Relaxed structures from a DFT study of these cases:
- bis(ethylcyclopentadienyl)ruthenium adsorbed on a full inhibitor layer of butanethiol (bound by BuSH + NH2* → C4H9S* + NH3; 3.4 per nm²) on Si(100)-(2×1), with one NH2 and one H on each dimer, and every NH2 on the same side of the row
- the reaction Si-H* + Ru(EtCp)2 → Si-Ru(EtCp)* + EtCpH (Ru(EtCp)2 = bis(ethylcyclopentadienyl)ruthenium) at a full inhibitor layer of butanethiol (bound by BuSH + NH2* → C4H9S* + NH3; 3.4 per nm²) on Si(100)-(2×1), with one NH2 and one H on each dimer, and every NH2 on the same side of the row
- the reaction [C4H9S]* + Ru(EtCp)2 → EtCp* + [C4H9S]Ru(EtCp) (Ru(EtCp)2 = bis(ethylcyclopentadienyl)ruthenium) at a full inhibitor layer of butanethiol (bound by BuSH + NH2* → C4H9S* + NH3; 3.4 per nm²) on Si(100)-(2×1), with one NH2 and one H on each dimer, and every NH2 on the same side of the row
- bis(ethylcyclopentadienyl)ruthenium adsorbed on a full inhibitor layer of butanethiol (bound by BuSH + NH2* → C4H9S* + NH3; 3.4 per nm²), less one molecule per cell, on Si(100)-(2×1), with one NH2 and one H on each dimer, and every NH2 on the same side of the row
- the reaction Si-H* + Ru(EtCp)2 → Si-Ru(EtCp)* + EtCpH (Ru(EtCp)2 = bis(ethylcyclopentadienyl)ruthenium) at a full inhibitor layer of butanethiol (bound by BuSH + NH2* → C4H9S* + NH3; 3.4 per nm²), less one molecule per cell, on Si(100)-(2×1), with one NH2 and one H on each dimer, and every NH2 on the same side of the row
- the reaction N-H* + Ru(EtCp)2 → N-Ru(EtCp)* + EtCpH (Ru(EtCp)2 = bis(ethylcyclopentadienyl)ruthenium) at a full inhibitor layer of butanethiol (bound by BuSH + NH2* → C4H9S* + NH3; 3.4 per nm²), less one molecule per cell, on Si(100)-(2×1), with one NH2 and one H on each dimer, and every NH2 on the same side of the row
- the reaction [C4H9S]* + Ru(EtCp)2 → EtCp* + [C4H9S]Ru(EtCp) (Ru(EtCp)2 = bis(ethylcyclopentadienyl)ruthenium) at a full inhibitor layer of butanethiol (bound by BuSH + NH2* → C4H9S* + NH3; 3.4 per nm²), less one molecule per cell, on Si(100)-(2×1), with one NH2 and one H on each dimer, and every NH2 on the same side of the row

They can include metastable forms and reference structures, such as a clean host or a free molecule. Learned potentials proposed many of the starting structures, and made any amorphous part.

A slab (C30H74RuS4Si56), relaxed in r2SCAN+rVV10 with the first 32 atoms held:
165
Lattice="10.8715 0 0 0 10.8715 0 0 0 32.5" pbc="T T F"
H 0.806 0.806 6.005
H 6.239 0.804 6
H 1.912 1.912 6.005
H 7.35 1.914 6
H 3.524 3.524 6.005
H 8.957 3.522 6
H 4.63 4.63 6.005
H 10.068 4.632 6
H 0.804 6.239 6
H 6.242 6.242 6.005
H 7.348 7.348 6.005
H 1.914 7.35 6
H 3.522 8.957 6
H 8.959 8.959 6.005
H 4.632 10.068 6
H 10.066 10.066 6.005
Si 0 0 6.928
Si 5.436 0 6.928
Si 2.718 2.718 6.928
Si 8.154 2.718 6.928
Si 0 5.436 6.928
Si 5.436 5.436 6.928
Si 2.718 8.154 6.928
Si 8.154 8.154 6.928
Si 4.077 1.359 8.287
Si 9.513 1.359 8.287
Si 1.359 4.077 8.287
Si 6.795 4.077 8.287
Si 4.077 6.795 8.287
Si 9.513 6.795 8.287
Si 1.359 9.513 8.287
Si 6.795 9.513 8.287
Si 8.131 0.022 9.64
Si 5.457 2.697 9.647
Si 10.85 2.739 9.641
Si 8.176 5.415 9.646
Si 2.697 5.456 9.641
Si 0.022 8.132 9.646
Si 5.413 8.175 9.64
Si 2.739 10.851 9.646
Si 1.358 1.365 10.925
Si 4.079 4.084 10.927
Si 6.794 6.801 10.921
Si 9.511 9.518 10.92
Si 6.795 1.353 11.078
Si 9.513 4.07 11.077
Si 1.361 6.787 11.076
Si 4.077 9.507 11.077
Si 10.867 0.005 12.242
Si 2.716 2.727 12.246
Si 5.439 5.445 12.247
Si 8.151 8.162 12.24
Si 8.16 2.705 12.475
Si 0.007 5.422 12.473
Si 2.726 8.138 12.474
Si 5.443 10.856 12.474
Si 9.589 1.296 13.746
Si 4.005 1.409 13.706
Si 6.727 4.131 13.713
Si 9.437 6.847 13.701
Si 6.875 9.449 13.747
Si 1.281 9.557 13.704
Si 1.437 4.019 13.752
Si 4.161 6.735 13.751
Si 2.198 0.484 14.89
Si 4.923 3.205 14.901
Si 7.652 5.921 14.916
Si 10.352 8.637 14.906
Si 0.542 2.2 14.956
Si 3.264 4.92 14.961
Si 5.985 7.636 14.968
Si 8.694 10.356 14.964
H 2.502 0.148 16.306
H 5.243 2.882 16.317
H 8.004 5.597 16.328
H 10.662 8.285 16.32
H 8.432 2.211 16.495
H 2.981 7.638 16.484
H 5.732 10.384 16.465
H 0.271 4.88 16.612
H 4.106 9.691 16.612
H 6.812 1.518 16.685
H 1.374 6.923 16.713
H 9.544 4.165 16.903
C 7.814 1.553 17.115
S 0.434 2.518 17.068
S 3.13 5.304 17.062
C 2.386 6.974 17.12
S 5.818 8.053 17.062
C 5.095 9.734 17.073
S 8.533 10.742 17.063
C 10.58 4.187 17.245
H 4.929 1.447 17.942
H 7.587 4.127 18.026
H 2.286 9.563 18.019
H 3.358 0.73 18.186
H 0.714 8.842 18.25
H 6.062 3.345 18.354
H 10.469 6.718 18.362
C 5.011 10.246 18.502
C 4.375 0.759 18.589
C 7.774 2.044 18.554
C 2.367 7.483 18.552
C 7.101 3.407 18.694
C 10.666 4.597 18.706
H 8.956 5.916 18.719
C 1.731 8.867 18.656
H 8.799 2.089 18.937
H 3.394 7.513 18.931
H 6.02 10.269 18.929
H 0.85 4.622 19
C 10.016 5.946 18.995
H 4.435 9.537 19.105
H 7.252 1.311 19.178
H 1.822 6.776 19.185
H 10.191 3.829 19.326
C 4.34 1.308 20.008
H 3.969 2.335 20.022
C 7.135 3.926 20.124
H 7.986 8.659 20.098
C 1.691 9.39 20.085
H 1.391 10.44 20.114
H 6.677 4.914 20.199
H 5.829 7.615 20.257
H 9.857 10.58 20.259
H 5.335 1.299 20.46
H 8.163 4.003 20.488
C 10.156 6.322 20.463
H 3.686 0.709 20.645
H 2.671 9.311 20.564
H 9.734 7.303 20.687
H 0.978 8.826 20.69
H 6.601 3.252 20.798
H 0.336 6.332 20.765
C 7.956 9.513 20.758
C 8.95 10.534 20.842
H 9.648 5.591 21.097
C 5.688 7.631 21.341
H 4.814 9.596 21.371
H 4.764 7.093 21.562
C 6.897 9.827 21.672
C 8.512 0.624 21.802
H 6.521 7.086 21.793
C 5.628 9.058 21.87
H 9.039 1.522 22.09
C 7.249 0.189 22.312
H 0.377 8.027 22.746
Ru 8.752 9.572 22.796
H 5.371 9.055 22.934
H 6.655 0.702 23.055
H 8.95 6.683 23.194
C 10.451 8.335 23.404
C 9.235 7.623 23.643
C 10.426 9.521 24.196
H 0.325 10.275 24.237
H 6.579 7.391 24.391
C 8.454 8.358 24.591
C 9.198 9.535 24.926
H 6.151 9.839 24.985
C 7.142 7.921 25.165
H 8.883 10.308 25.61
C 6.306 9.06 25.734
H 7.332 7.185 25.956
H 5.331 8.7 26.065
H 6.796 9.521 26.594

A slab (C30H74RuS4Si56), relaxed in r2SCAN+rVV10 with the first 32 atoms held:
165
Lattice="10.8715 0 0 0 10.8715 0 0 0 32.5" pbc="T T F"
H 0.806 0.806 6.005
H 6.239 0.804 6
H 1.912 1.912 6.005
H 7.35 1.914 6
H 3.524 3.524 6.005
H 8.957 3.522 6
H 4.63 4.63 6.005
H 10.068 4.632 6
H 0.804 6.239 6
H 6.242 6.242 6.005
H 7.348 7.348 6.005
H 1.914 7.35 6
H 3.522 8.957 6
H 8.959 8.959 6.005
H 4.632 10.068 6
H 10.066 10.066 6.005
Si 0 0 6.928
Si 5.436 0 6.928
Si 2.718 2.718 6.928
Si 8.154 2.718 6.928
Si 0 5.436 6.928
Si 5.436 5.436 6.928
Si 2.718 8.154 6.928
Si 8.154 8.154 6.928
Si 4.077 1.359 8.287
Si 9.513 1.359 8.287
Si 1.359 4.077 8.287
Si 6.795 4.077 8.287
Si 4.077 6.795 8.287
Si 9.513 6.795 8.287
Si 1.359 9.513 8.287
Si 6.795 9.513 8.287
Si 8.131 0.021 9.641
Si 5.457 2.697 9.646
Si 10.851 2.738 9.641
Si 8.177 5.414 9.645
Si 2.696 5.457 9.64
Si 0.022 8.133 9.646
Si 5.412 8.176 9.639
Si 2.739 10.851 9.647
Si 1.361 1.366 10.927
Si 4.077 4.083 10.923
Si 6.793 6.8 10.918
Si 9.512 9.519 10.924
Si 6.795 1.353 11.077
Si 9.515 4.069 11.076
Si 1.359 6.789 11.077
Si 4.077 9.507 11.077
Si 10.87 0.008 12.246
Si 2.721 2.728 12.249
Si 5.435 5.444 12.241
Si 8.15 8.158 12.239
Si 8.16 2.705 12.474
Si 0.009 5.42 12.473
Si 2.726 8.139 12.474
Si 5.441 10.859 12.475
Si 4.009 1.414 13.715
Si 6.723 4.132 13.705
Si 4.159 6.732 13.747
Si 9.434 6.84 13.7
Si 6.872 9.449 13.742
Si 1.287 9.562 13.707
Si 9.591 1.301 13.75
Si 1.443 4.02 13.753
Si 2.201 0.49 14.899
Si 4.935 3.205 14.916
Si 7.639 5.922 14.912
Si 10.353 8.633 14.889
Si 0.543 2.206 14.961
Si 3.269 4.92 14.969
Si 5.977 7.64 14.963
Si 8.697 10.35 14.951
H 2.515 0.166 16.316
H 5.288 2.883 16.328
H 7.962 5.58 16.327
H 10.651 8.29 16.306
H 0.262 4.917 16.529
H 3.002 7.662 16.46
H 5.704 10.376 16.464
H 8.422 2.155 16.601
H 1.382 6.962 16.637
H 4.085 9.683 16.656
H 9.53 4.203 16.784
H 6.823 1.44 16.891
S 0.417 2.573 17.066
S 3.11 5.334 17.064
C 2.378 7.011 17.081
S 5.806 8.042 17.057
C 5.085 9.724 17.09
S 8.587 10.668 17.062
C 7.859 1.463 17.235
C 10.551 4.244 17.166
H 2.222 9.6 17.932
H 4.844 1.435 17.974
H 10.444 6.815 18.137
H 0.654 8.879 18.18
H 3.323 0.652 18.314
H 7.756 3.994 18.346
H 8.892 6.068 18.425
C 2.313 7.532 18.508
C 5.04 10.23 18.523
C 10.572 4.72 18.61
C 1.671 8.915 18.585
C 4.363 0.72 18.65
C 7.944 1.874 18.694
H 6.238 3.2 18.704
C 9.928 6.094 18.78
H 3.327 7.564 18.922
H 6.064 10.282 18.907
H 8.999 1.896 18.989
C 7.298 3.225 18.979
H 0.74 4.75 18.956
H 1.747 6.827 19.124
H 10.055 3.99 19.241
H 4.522 9.502 19.154
H 7.466 1.108 19.315
C 1.63 9.479 19.999
H 1.257 10.505 19.999
C 4.397 1.256 20.075
H 3.934 2.244 20.137
H 5.479 6.053 20.091
H 3.25 5.06 20.232
C 9.958 6.57 20.227
H 7.31 8.018 20.152
H 9.639 7.611 20.312
H 5.425 1.343 20.436
C 7.445 3.602 20.446
H 2.624 9.478 20.453
H 0.095 6.495 20.645
H 0.974 8.886 20.639
H 8.498 3.607 20.739
H 7.033 4.587 20.669
C 5.443 6.927 20.724
H 3.867 0.589 20.758
C 6.413 7.973 20.752
H 9.292 5.973 20.852
H 6.937 2.876 21.086
C 3.149 5.067 21.321
H 2.305 7.043 21.38
H 2.23 4.535 21.572
C 4.392 7.251 21.639
H 3.99 4.508 21.736
C 5.965 8.962 21.679
C 3.122 6.49 21.861
H 6.474 9.883 21.922
C 4.723 8.516 22.228
H 8.24 4.897 22.711
Ru 6.291 7.106 22.75
H 2.885 6.492 22.929
H 5.729 3.668 23.041
H 4.125 9.04 22.96
C 7.748 5.594 23.371
H 9.126 7.36 23.363
C 8.223 6.892 23.726
C 5.776 4.046 24.066
C 6.525 5.344 24.071
H 3.786 4.895 24.161
H 3.855 3.177 24.558
H 6.363 3.309 24.629
C 7.287 7.461 24.643
C 4.378 4.129 24.661
C 6.243 6.508 24.852
H 7.355 8.438 25.097
H 5.386 6.646 25.493
H 4.415 4.375 25.724

A slab (C16H56S4Si56), relaxed in r2SCAN+rVV10 with the first 32 atoms held:
132
Lattice="10.8715 0 0 0 10.8715 0 0 0 27.5" pbc="T T F"
H 0.806 0.806 6.005
H 6.239 0.804 6
H 1.912 1.912 6.005
H 7.35 1.914 6
H 3.524 3.524 6.005
H 8.957 3.522 6
H 4.63 4.63 6.005
H 10.068 4.632 6
H 0.804 6.239 6
H 6.242 6.242 6.005
H 7.348 7.348 6.005
H 1.914 7.35 6
H 3.522 8.957 6
H 8.959 8.959 6.005
H 4.632 10.068 6
H 10.066 10.066 6.005
Si 0 0 6.928
Si 5.436 0 6.928
Si 2.718 2.718 6.928
Si 8.154 2.718 6.928
Si 0 5.436 6.928
Si 5.436 5.436 6.928
Si 2.718 8.154 6.928
Si 8.154 8.154 6.928
Si 4.077 1.359 8.287
Si 9.513 1.359 8.287
Si 1.359 4.077 8.287
Si 6.795 4.077 8.287
Si 4.077 6.795 8.287
Si 9.513 6.795 8.287
Si 1.359 9.513 8.287
Si 6.795 9.513 8.287
Si 8.13 0.024 9.648
Si 5.453 2.698 9.643
Si 10.851 2.74 9.642
Si 8.183 5.409 9.643
Si 2.689 5.459 9.647
Si 0.023 8.128 9.64
Si 5.415 8.177 9.637
Si 2.739 10.855 9.647
Si 1.358 1.368 10.928
Si 4.065 4.072 10.924
Si 6.804 6.8 10.906
Si 9.521 9.51 10.915
Si 6.792 1.37 11.083
Si 9.518 4.069 11.086
Si 1.345 6.79 11.089
Si 4.084 9.515 11.073
Si 5.441 5.439 12.209
Si 8.163 8.151 12.231
Si 0.002 10.869 12.235
Si 2.706 2.725 12.266
Si 5.44 0.004 12.477
Si 8.16 2.716 12.49
Si 10.864 5.421 12.503
Si 2.718 8.157 12.46
Si 9.586 1.272 13.735
Si 3.994 1.416 13.733
Si 6.72 4.169 13.71
Si 4.152 6.727 13.683
Si 9.42 6.852 13.739
Si 6.886 9.452 13.707
Si 1.304 9.588 13.714
Si 1.429 4.013 13.785
Si 4.939 3.217 14.903
Si 5.891 7.714 14.919
Si 10.411 8.62 14.914
Si 2.205 0.498 14.969
Si 0.486 2.201 14.972
Si 3.276 4.947 14.952
Si 7.579 5.984 14.955
Si 8.714 10.307 14.964
H 9.927 4.766 16.155
H 5.319 2.866 16.299
H 10.796 8.273 16.313
H 2.577 0.126 16.367
H 7.874 5.589 16.362
H 7.681 1.837 16.579
S 5.229 8.6 16.759
H 0.632 4.938 16.938
S 10.73 2.638 16.99
C 10.525 4.46 17.016
S 3.09 5.684 16.962
H 6.401 0.697 17.068
S 8.569 10.531 17.084
C 7.409 1.056 17.296
H 2.267 3.477 17.576
H 9.321 6.848 17.694
H 5.694 6.494 17.828
H 3.996 3.667 17.909
C 3.024 4.155 17.976
C 5.929 7.531 18.075
H 7.012 7.674 18.081
H 6.638 3.504 18.216
H 8.812 4.469 18.319
C 9.839 4.853 18.316
C 9.827 6.362 18.535
H 10.856 6.739 18.522
C 7.501 1.595 18.715
H 5.482 2.316 18.784
H 8.517 1.962 18.891
C 6.49 2.71 18.959
H 5.394 10.043 19.081
H 10.35 4.367 19.157
H 7.327 0.784 19.431
C 2.704 4.513 19.418
H 4.229 7.812 19.353
C 5.318 7.92 19.413
H 1.755 5.06 19.46
H 3.469 5.193 19.81
C 9.143 6.746 19.839
H 1.842 2.604 19.894
H 8.116 6.371 19.865
C 5.679 9.331 19.863
H 9.107 7.829 19.966
H 6.768 9.401 19.955
H 3.56 2.712 20.226
H 5.665 7.2 20.165
C 2.618 3.266 20.293
C 6.578 3.295 20.362
H 7.571 3.713 20.55
H 5.846 4.093 20.508
H 9.669 6.322 20.699
H 6.393 2.529 21.119
H 3.923 9.695 21.077
C 5.011 9.718 21.174
H 5.295 10.726 21.485
C 2.323 3.601 21.749
H 1.374 4.134 21.843
H 5.287 9.031 21.978
H 3.104 4.24 22.168
H 2.263 2.7 22.362

A slab (C30H74RuS4Si56), relaxed in r2SCAN+rVV10 with the first 32 atoms held:
165
Lattice="10.8715 0 0 0 10.8715 0 0 0 32.5" pbc="T T F"
H 0.806 0.806 6.005
H 6.239 0.804 6
H 1.912 1.912 6.005
H 7.35 1.914 6
H 3.524 3.524 6.005
H 8.957 3.522 6
H 4.63 4.63 6.005
H 10.068 4.632 6
H 0.804 6.239 6
H 6.242 6.242 6.005
H 7.348 7.348 6.005
H 1.914 7.35 6
H 3.522 8.957 6
H 8.959 8.959 6.005
H 4.632 10.068 6
H 10.066 10.066 6.005
Si 0 0 6.928
Si 5.436 0 6.928
Si 2.718 2.718 6.928
Si 8.154 2.718 6.928
Si 0 5.436 6.928
Si 5.436 5.436 6.928
Si 2.718 8.154 6.928
Si 8.154 8.154 6.928
Si 4.077 1.359 8.287
Si 9.513 1.359 8.287
Si 1.359 4.077 8.287
Si 6.795 4.077 8.287
Si 4.077 6.795 8.287
Si 9.513 6.795 8.287
Si 1.359 9.513 8.287
Si 6.795 9.513 8.287
Si 5.453 2.697 9.648
Si 10.862 2.729 9.642
Si 8.183 5.409 9.631
Si 0.024 8.131 9.645
Si 5.399 8.194 9.63
Si 2.737 10.855 9.647
Si 8.13 0.024 9.651
Si 2.694 5.452 9.652
Si 1.37 1.364 10.946
Si 4.06 4.056 10.94
Si 6.798 6.813 10.867
Si 9.537 9.532 10.924
Si 6.779 1.355 11.089
Si 9.522 4.064 11.061
Si 1.358 6.794 11.088
Si 4.067 9.52 11.086
Si 5.445 5.461 12.173
Si 8.151 8.16 12.189
Si 2.725 2.69 12.313
Si 0.035 10.867 12.276
Si 5.399 0.017 12.503
Si 8.174 2.705 12.458
Si 0.001 5.408 12.471
Si 2.701 8.171 12.487
Si 6.729 4.168 13.63
Si 9.602 1.295 13.743
Si 4.155 6.725 13.67
Si 9.419 6.847 13.659
Si 6.859 9.441 13.674
Si 1.402 3.987 13.78
Si 1.328 9.609 13.798
Si 3.942 1.364 13.852
Si 4.957 3.255 14.844
Si 3.242 4.94 14.907
Si 7.621 5.949 14.871
Si 5.937 7.668 14.905
Si 10.357 8.605 14.869
Si 8.684 10.324 14.887
Si 0.556 2.14 14.996
Si 2.241 0.381 15.275
H 5.45 3.092 16.233
H 7.976 5.557 16.264
H 10.579 8.184 16.283
H 6.864 1.557 16.494
H 8.504 2.193 16.651
S 3.097 6.063 16.738
H 5.126 0.671 16.767
H 9.316 4.166 16.806
H 0.027 4.949 16.836
S 5.542 8.457 16.871
H 3.412 2.809 17.031
S 8.471 10.692 16.983
C 7.778 1.5 17.082
S 0.23 2.548 17.097
C 10.285 4.172 17.305
H 1.455 8.087 17.419
C 4.478 0.9 17.596
H 0.078 10.328 17.55
Ru 2.499 0.197 17.697
C 3.568 2.002 17.727
H 7.355 7.133 17.704
H 2.715 9.196 17.695
H 5.811 6.264 17.824
H 2.007 4.228 17.898
C 6.307 7.224 17.988
C 2.392 5.204 18.191
C 1.708 8.839 18.175
H 5.916 3.212 18.262
H 7.487 3.965 18.364
C 0.652 9.873 18.356
C 7.52 1.811 18.547
H 1.54 5.823 18.483
H 8.645 5.959 18.667
H 10.286 6.565 18.739
C 4.346 0.112 18.786
C 6.871 3.167 18.792
C 10.127 4.411 18.801
H 6.877 1.034 18.974
C 2.923 1.868 19.005
H 4.865 10.056 18.97
H 8.474 1.749 19.088
C 9.614 5.801 19.149
H 6.944 9.647 19.079
H 9.452 3.657 19.216
H 4.067 4.29 19.204
H 0.216 4.25 19.3
H 2.141 2.513 19.369
C 3.368 5.118 19.357
H 3.983 6.023 19.389
C 6.203 7.663 19.442
C 1.899 8.304 19.542
C 3.461 0.756 19.703
H 5.159 7.909 19.682
H 8.15 8.546 19.652
C 0.21 9.818 19.657
H 2.667 7.592 19.805
C 7.103 8.839 19.796
H 10.261 10.403 20.05
H 6.463 6.804 20.075
C 6.643 3.403 20.277
C 0.997 8.869 20.401
H 6.247 4.4 20.477
H 5.93 2.673 20.673
H 2.013 4.075 20.683
C 2.642 4.97 20.694
C 9.477 5.985 20.654
H 7.573 3.29 20.841
H 1.948 5.81 20.807
H 9.15 6.994 20.907
C 3.224 0.371 21.125
H 8.752 5.283 21.07
H 1.135 0.945 21.198
H 10.433 5.808 21.154
C 6.877 9.338 21.215
H 3.096 10.16 21.185
H 5.84 9.656 21.353
H 7.519 10.189 21.45
H 4.139 0.597 21.689
C 2.05 1.089 21.776
H 2.239 2.162 21.848
H 4.228 4.033 21.841
C 3.585 4.915 21.887
H 4.235 5.794 21.911
C 0.876 8.592 21.874
H 0.903 7.51 22.034
H 7.077 8.553 21.951
H 9.593 8.813 22.036
H 1.76 8.982 22.391
C 10.499 9.172 22.525
H 10.492 10.262 22.47
H 1.878 0.717 22.787
H 3.035 4.881 22.829
H 10.445 8.892 23.578

A slab (C23H64RuS4Si56), relaxed in r2SCAN+rVV10 with the first 32 atoms held:
148
Lattice="10.8715 0 0 0 10.8715 0 0 0 32.5" pbc="T T F"
H 0.806 0.806 6.005
H 6.239 0.804 6
H 1.912 1.912 6.005
H 7.35 1.914 6
H 3.524 3.524 6.005
H 8.957 3.522 6
H 4.63 4.63 6.005
H 10.068 4.632 6
H 0.804 6.239 6
H 6.242 6.242 6.005
H 7.348 7.348 6.005
H 1.914 7.35 6
H 3.522 8.957 6
H 8.959 8.959 6.005
H 4.632 10.068 6
H 10.066 10.066 6.005
Si 0 0 6.928
Si 5.436 0 6.928
Si 2.718 2.718 6.928
Si 8.154 2.718 6.928
Si 0 5.436 6.928
Si 5.436 5.436 6.928
Si 2.718 8.154 6.928
Si 8.154 8.154 6.928
Si 4.077 1.359 8.287
Si 9.513 1.359 8.287
Si 1.359 4.077 8.287
Si 6.795 4.077 8.287
Si 4.077 6.795 8.287
Si 9.513 6.795 8.287
Si 1.359 9.513 8.287
Si 6.795 9.513 8.287
Si 8.129 0.023 9.649
Si 5.455 2.694 9.637
Si 10.853 2.732 9.646
Si 8.174 5.413 9.638
Si 2.697 5.459 9.646
Si 0.024 8.136 9.635
Si 5.409 8.183 9.647
Si 2.742 10.849 9.648
Si 1.364 1.355 10.933
Si 4.078 4.068 10.919
Si 6.797 6.798 10.912
Si 9.529 9.521 10.919
Si 6.769 1.351 11.081
Si 9.501 4.066 11.069
Si 1.368 6.816 11.071
Si 4.081 9.523 11.096
Si 5.44 5.433 12.225
Si 8.162 8.159 12.221
Si 2.741 2.697 12.252
Si 0.027 10.852 12.263
Si 10.868 5.445 12.427
Si 5.416 0.018 12.523
Si 8.124 2.708 12.465
Si 2.717 8.175 12.494
Si 9.539 1.268 13.701
Si 1.425 4.04 13.667
Si 6.699 4.136 13.728
Si 4.15 6.719 13.704
Si 9.453 6.856 13.687
Si 6.872 9.431 13.721
Si 3.944 1.405 13.819
Si 1.341 9.621 13.792
Si 0.558 2.157 14.74
Si 3.182 4.962 14.929
Si 7.679 5.915 14.905
Si 5.973 7.614 14.921
Si 10.418 8.605 14.912
Si 8.719 10.294 14.935
Si 4.886 3.246 14.961
Si 2.218 0.478 15.19
H 8.076 5.544 16.301
H 10.72 8.226 16.328
H 5.244 2.938 16.376
H 7.846 1.997 16.594
H 6.473 0.9 16.757
S 2.544 5.87 16.792
S 0.493 2.279 16.913
S 5.657 8.412 16.877
H 10.856 4.591 17.045
S 8.577 10.616 17.041
H 9.389 3.598 17.134
C 7.443 1.166 17.185
C 10.403 3.718 17.526
Ru 1.983 0.773 17.64
H 2.96 8.931 17.748
H 4.77 0.063 17.772
H 5.085 6.278 17.816
H 6.837 6.564 17.883
C 5.855 7.014 18.045
H 2.403 3.821 18.096
H 4.041 4.468 18.068
C 2.987 4.742 18.165
C 3.857 0.027 18.342
H 7.245 3.668 18.309
C 2.904 9.835 18.338
H 5.679 2.925 18.512
H 0.266 8.949 18.543
C 7.332 1.547 18.655
C 6.705 2.914 18.895
H 10.282 6.014 18.905
C 10.409 3.87 19.033
H 8.338 1.543 19.09
H 8.735 5.229 19.133
H 6.768 0.776 19.192
C 3.376 1.039 19.245
H 7.031 9.213 19.16
C 1.83 10.195 19.222
H 0.566 3.817 19.403
C 9.784 5.203 19.45
H 3.866 1.979 19.454
H 9.873 3.038 19.503
C 2.744 5.481 19.471
H 1.694 5.785 19.533
H 3.324 6.409 19.471
C 5.729 7.533 19.471
C 0.628 9.352 19.495
H 4.786 8.082 19.577
H 10.1 0.112 19.657
C 2.157 0.585 19.828
H 7.808 7.837 19.903
C 6.883 8.426 19.905
H 5.663 6.668 20.145
H 0.947 8.483 20.088
C 10.38 10.088 20.215
H 9.495 9.458 20.296
C 6.724 3.286 20.371
H 1.555 1.119 20.546
H 6.391 4.312 20.539
H 4.125 4.24 20.551
C 3.12 4.65 20.693
H 7.735 3.196 20.776
H 2.449 3.786 20.774
C 9.88 5.452 20.948
H 6.08 2.621 20.953
H 9.438 6.412 21.224
H 10.68 10.385 21.223
H 0.051 5.459 21.274
C 6.645 9.041 21.277
H 5.739 9.654 21.269
H 9.366 4.673 21.516
H 7.475 9.679 21.586
H 3.787 6.3 21.927
C 3.084 5.465 21.98
H 6.514 8.27 22.042
H 2.092 5.887 22.155
H 3.347 4.859 22.848
